{"compound": "Ge2SeTe", "space_group": "Cm, No. 8", "system": "Sb-on-Te substitution (Sb_Te), with 11.1% antimony", "method": "PBEsol", "mean dopant-site bond length (CN = 6) [Å]": 2.872}
{"compound": "WMo7N8", "space_group": "P-6m2, No. 187", "system": "Bi-on-Mo substitution (Bi_Mo) (site 4 of 4), with 4.76% bismuth", "method": "PBE", "mean dopant-site bond length (CN = 6) [Å]": 2.880, "ΔV/V (per-atom volumes) [%]": 6.802}
{"compound": "Pb2SeTe", "space_group": "P-1", "system": "P substituting for Se, 1 in 8", "method": "r2SCAN", "mean dopant-site bond length (CN = 6) [Å]": 2.954}
{"compound": "Mg6ZnO7", "space_group": "R-3m, No. 166", "system": "Cl-on-O substitution (Cl_O) (site 2 of 4), with 14.3% chlorine", "method": "PBE", "mean dopant-site bond length (CN = 6) [Å]": 2.718, "ΔV/V (per-atom volumes) [%]": 21.98}
{"compound": "rutile-type CoF2", "system": "Al-on-Co substitution (Al_Co), 1/8 substitution", "method": "PBE", "mean dopant-site bond length (CN = 6) [Å]": 1.858, "ΔV/V (per-atom volumes) [%]": -0.848}
{"compound": "Hf5Zr2N7", "space_group": "R-3m, No. 166", "system": "Pb-on-Hf substitution (Pb_Hf) (site 2 of 3), with 20% lead", "method": "PBE", "mean dopant-site bond length (CN = 6) [Å]": 3.121, "ΔV/V (per-atom volumes) [%]": 13.83}